Calculated properties

* amorphous indium gallium oxide with an atomic In:Ga ratio of 1:1, O atom (bonded to 2 In and 2 Ga at 1.92 to 2.17 Å), quenched sample no. 6, free of defects: r2SCAN with semicore states (remark: such values missed their lab check; a learned potential made the glass; the sign means little, as η is near 1) ¹⁷O quadrupolar coupling constant C_Q -1.87 MHz
* amorphous indium gallium oxide with an atomic In:Ga ratio of 1:2, O atom (bonded to 1 In and 2 Ga; 3.63 Å from the defect) at an O vacancy holding two H (charge +2; as one H on metal and a hydroxyl; the missing O was bonded to 3 Ga; nearest metals Ga at 1.8 Å, Ga at 2.3 Å, Ga at 2.7 Å, Ga at 3.0 Å and Ga at 3.0 Å): HSE06 on r2SCAN geometries (remark: such values missed their lab check; a learned potential made the glass) ¹⁷O quadrupolar coupling constant C_Q 6.25 MHz